When the reaction cyclo[C(CHCH3)CHCHCHCHCH]* → cyclo[C(CHCH2)CHCHCHCHCH]* + H* on Ru(10-11) is calculated with RPBE//rev-vdW-DF2, the activation barrier from the adsorbed reactant is 0.54 eV.
When the dissociation of adsorbed MoO(OH)Cl into adsorbed Mo(OH)Cl and O on Mo/N-terminated β-Mo2N(001) is calculated with rev-vdW-DF2 (remark: this method missed its lab check), the activation barrier from the adsorbed reactant is 1.22 eV.
We ran rev-vdW-DF2 on the surface reaction MoO2Cl2(ad) → MoO2Cl(ad) + Cl(ad) on the Si termination of tetragonal MoSi2(112) in the presence of preadsorbed Si (16.9 atoms per nm²) (1.24 nm² surface supercell) (remark: this method missed its lab check on clean surfaces' barriers; the surface itself rearranges; the layer rearranges into a lower form than its reference; the layer has a lower arrangement that the search missed; counts from the reactant's rearranged layer) and found that its activation barrier from the adsorbed reactant is 0.32 eV.
When the elementary step Ir(CO)* + * → Ir* + CO* on Ir(211) is calculated with rev-vdW-DF2 (remark: this method missed its lab check), the activation barrier from the adsorbed reactant is 0.45 eV.
We ran rev-vdW-DF2 on cyclo[C(CHCH3)CHCHCHCH]* → CH3CHC(CH)CHCHCH* on Si-terminated CoSi2(111) (remark: this method missed its lab check) and found that its activation barrier from the adsorbed reactant is 0.91 eV and its energy of the transition state relative to the gas-phase reactant is -0.77 eV.
When the Rh(PF3)2* fragmentation step giving Rh(PF3)* + PF3* on an Rh(211) slab is calculated with r2SCAN+rVV10//rev-vdW-DF2 (remark: the same calculation in rev-vdW-DF2 missed its lab check; the saddle is mainly another motion than the bond's breaking; the slab's lower magnetic state isn't used), the activation barrier from the adsorbed reactant is 0.08 eV.
When the Mo(C6H6)(CO)2* fragmentation step giving Mo(C6H6)(CO)* + CO* on an Mo(110) slab is calculated with optB88-vdW//rev-vdW-DF2 (remark: the same calculation in rev-vdW-DF2 missed its lab check; the saddle has no imaginary mode on a rigid slab; the barrier may be too low, as DFT didn't follow the whole path), the activation barrier from the adsorbed reactant is 0.59 eV.
When the CHC(a) → C2(a) + H(a) step on the C49-TiSi2(021) slab terminated by Si (bulk cell with a < c < b) is calculated with rev-vdW-DF2 (remark: this method missed its lab check), the activation barrier from the adsorbed reactant is 1.25 eV.